tetragonal AlBP2 in P-4m2 was studied in HSE06, where its computed energy band gap equals 1.40 eV.
monoclinic MoVGe4 in C2/m was studied in r2SCAN+SOC, where its computed energy band gap equals 0.00 eV.
Within HSE06, C40 TaGe2 (strained +1.5% in shear between [0001] and [1-100]) is found to have a computed energy band gap of 0.00 eV. In the lab, unstrained TaGe2 (C40, P6222) shows a band gap of 0 eV (a metal, no gap).
Within GW (G₀W₀@r2SCAN), AlSiCN in P3m1 is found to have a computed energy band gap of 4.73 eV.
ZrSn2S3Se3 in P3m1 was studied in M06-SX, where its computed energy band gap equals 1.06 eV.
cubic Mg6NPSb2 in Fm-3m (with the lattice vectors of Mg6NPBi2) was studied in PBEsol, where its computed energy band gap equals 0.68 eV.
Within B3PW91, Hg2Zn4SeTe5 in P3m1 is found to have a computed energy band gap of 0.99 eV.
Within TPSS, RhAl3 in P63/mmc is found to have a computed energy band gap of 0.00 eV.
Within r2SCAN+rVV10, Ge2SeTe in R3m (+2% biaxial strain in the (0001) plane) is found to have a computed energy band gap of 0.51 eV.
Within HSE06, Li3ReO4 in I-42m (at 10 GPa) is found to have a computed energy band gap of 1.75 eV.
Within rVV10, trigonal PtZrHfSe6 in P3m1 (strained +3.38% in shear between [11-20] and [1-100]) is found to have a computed energy band gap of 0.00 eV.
monoclinic InTi5 in P2/m was studied in HSE06, where its computed energy band gap equals 0.00 eV.
cubic ordered Rb0.5K0.5Br in Fm-3m (with the lattice vectors of RbKCl2) was studied in revPBE0, where its computed energy band gap equals 6.34 eV.
orthorhombic ZnCd3Mg2Te6 in C222 was studied in HSE06, where its computed energy band gap equals 2.13 eV.
Within AM05, rhombohedral LaBaNO in R3m (biaxially strained by +1.5% in the (10-10) plane, cell otherwise fixed) is found to have a computed energy band gap of 0.94 eV.
triclinic PdPtSe4 in P-1 was studied in LDA, where its computed energy band gap equals 0.00 eV.